{"formula": "cobalt(II) selenide (CoSe)", "sg": "R-3m", "measured": "CoSe (P63/mmc): formation enthalpy = -14.6 kcal/mol (298 K)", "xc": "HSE", "remark": "doubtful: it includes the strain energy of another functional's geometry", "E_f [eV/atom]": 0.19}
{"formula": "Ti-Pd compound TiPd2", "case": "thin (001)-oriented layer, about 9 Å thick, with Co for the outermost Pd", "xc": "r²SCAN", "remark": "doubtful", "calculated band-gap energy [eV]": 0.00}
{"formula": "indium gold antimonide (InAu2Sb)", "sg": "R-3m", "case": "(11-20) facet, 8.3 Å film", "xc": "HISS", "electronic density of states near the Fermi level (within about 0.2 eV) [states/eV per atom]": 0.350}
{"formula": "Sc-Pd-Au-Ga compound Sc4Pd2AuGa", "sg": "R-3m", "xc": "r2SCAN+SOC", "remark": "doubtful: it includes the strain energy of another functional's geometry", "E_f [eV/atom]": -0.87}
{"formula": "ScPd2Ni", "sg": "P4/mmm", "case": "Cu substituting for Ni, 12.5% Cu", "xc": "GGA-PBEsol", "electronic density of states near the Fermi level (within about 0.4 eV) [states/eV per atom]": 0.827, "spin polarization around the Fermi energy [%]": -14.25, "max. atomic spin moment m_s [μB]": 0.209}
{"formula": "Sn2Ge7C3", "sg": "Cm", "case": "neutral Ge vacancy (site 1 of 7), 48-atom cell, from the pure elements", "xc": "DFT-LDA", "remark": "doubtful: it includes the strain energy of another functional's geometry", "ΔE_f [eV]": 2.33}
{"formula": "ScZr9In2", "sg": "P4/mmm", "case": "Sn substituting for In, 1 in 4", "xc": "MS-B86bl", "electronic density of states near the Fermi level (within about 0.4 eV) [states/eV per atom]": 1.132}
{"formula": "calcium aluminum gallium oxide (Ca2AlGaO5)", "sg": "P1", "xc": "r²SCAN", "alloy formation enthalpy from the Ima2 parent compounds Ca2Ga2O5 and Ca2Al2O5 [meV/atom]": 1.618}
{"formula": "calcium indium titanium oxide (CaIn2TiO6)", "sg": "R3", "xc": "r²SCAN", "cell parameter a [angstrom]": 5.448, "lattice parameter c [angstrom]": 14.53}
{"formula": "V-Au compound V5Au", "sg": "Cmmm", "case": "(100) facet, 4.4 Å film", "xc": "HSE", "electronic density of states near the Fermi level (within about 0.2 eV) [states/eV per atom]": 0.864}
{"formula": "lanthanum yttrium sulfide (LaYS2)", "sg": "R-3m", "case": "V_La[0], 28-atom cell", "xc": "r2SCAN+SOC", "electronic density of states near the Fermi level (within about 0.4 eV) [states/eV per atom]": 0.417}
{"formula": "HgCu2SiS4", "sg": "Pmn21", "case": "Zn_Hg, 1 in 4", "xc": "HSE", "remark": "doubtful: it includes the strain energy of another functional's geometry", "substitution energy [eV]": -1.34}